First-principles data

formula	case	functional	remark	NQCC C_Q for ¹⁷O [MHz]
a-InGaZnO4 (low density, 5.53 g/cc)	O atom (bonded to 4 In at 2.11 to 2.21 Å), non-defective cell, melt-quench realization 6	r²SCAN with semicore states	such values missed their lab check; a learned potential made the glass	1.11